Computed values

formula  space group  system  functional  remark  result
MgZr3O  Pm-3m  N_{O}, 1 in 8  SOGGA  -  substitution energy 1.22 eV
Hf3WAl8  Cm  neutral Hf vacancy (next to 12 Al, 1 Hf and 3 W), 36-atom cell, from the pure elements  r²SCAN  -  defect formation energy 2.63 eV
RbCdZrF7  Cmcm  Cs_{Rb}, 1 in 4  GW (G0W0@r2SCAN)  -  calculated widest gap near the Fermi level 8.731 eV; calculated gap between filled and empty levels 8.731 eV
Ba6GaSb2  P-62m  -  LDA  doubtful: it includes the strain energy of another functional's geometry  energy of formation -0.76 eV per atom